At the r²SCAN+rVV10 level, monoclinic Bi$_3$Se$_2$S$_2$ [C2/m, no. 12] shows a plasma frequency along a of 1.99 eV, a plasma frequency along b of 4.47 eV, a plasma frequency along c of 1.48 eV and a highest plasma frequency of any direction of 4.47 eV.

According to r²SCAN+rVV10, WC-type HfS [P-6m2] has a plasma frequency along a of 0.91 eV, a plasma frequency along b of 0.91 eV, a plasma frequency along c of 1.19 eV and a highest plasma frequency of any direction of 1.19 eV.

According to r²SCAN+rVV10, orthorhombic MgRh$_2$ [Pnma, no. 62] has a plasma frequency along a of 3.08 eV, a plasma frequency along b of 3.63 eV, a plasma frequency along c of 3.06 eV and a highest plasma frequency of any direction of 3.63 eV.

According to r²SCAN+rVV10, tetragonal ScRh$_4$In$_3$ [I4/mmm, no. 139] has a plasma frequency along a of 4.31 eV, a plasma frequency along b of 4.31 eV, a plasma frequency along c of 3.14 eV and a highest plasma frequency of any direction of 4.31 eV.

According to r²SCAN+rVV10, tetragonal PdPt$_4$Sb$_2$ [I4/mcm, no. 140] has a plasma frequency along a of 2.90 eV, a plasma frequency along b of 2.90 eV, a plasma frequency along c of 4.22 eV and a highest plasma frequency of any direction of 4.22 eV.

According to r²SCAN+rVV10, orthorhombic Y$_2$Ir$_2$Sn [Immm, no. 71] has a plasma frequency along a of 4.88 eV, a plasma frequency along b of 3.15 eV, a plasma frequency along c of 3.54 eV and a highest plasma frequency of any direction of 4.88 eV.

According to r²SCAN+rVV10, monoclinic In$_5$Bi$_2$Te [Cm, no. 8] has a plasma frequency along a of 5.22 eV, a plasma frequency along b of 6.13 eV, a plasma frequency along c of 4.98 eV and a highest plasma frequency of any direction of 6.13 eV.

According to r²SCAN+rVV10, Bi4InTe7 [P-3m1] has a plasma frequency along a of 1.26 eV, a plasma frequency along b of 1.26 eV, a plasma frequency along c of 0.76 eV and a highest plasma frequency of any direction of 1.26 eV.

At the r²SCAN+rVV10 level, AuBi2 [Pa-3] shows a plasma frequency along a of 4.94 eV, a plasma frequency along b of 4.94 eV, a plasma frequency along c of 4.94 eV and a highest plasma frequency of any direction of 4.94 eV.

At the r²SCAN+rVV10 level, hexagonal ZrTe [P$\bar{6}$m2, no. 187] shows a plasma frequency along a of 0.94 eV, a plasma frequency along b of 0.94 eV, a plasma frequency along c of 1.17 eV and a highest plasma frequency of any direction of 1.17 eV.

According to r²SCAN+rVV10, rhombohedral In$_3$Te$_2$ [R$\bar{3}$m, no. 166] has a plasma frequency along a of 3.36 eV, a plasma frequency along b of 3.36 eV, a plasma frequency along c of 4.85 eV and a highest plasma frequency of any direction of 4.85 eV.

According to r²SCAN+rVV10, monoclinic Pb$_2$BiTe$_2$Se$_2$ [C2/m, no. 12] has a plasma frequency along a of 2.18 eV, a plasma frequency along b of 2.68 eV, a plasma frequency along c of 1.72 eV and a highest plasma frequency of any direction of 2.68 eV.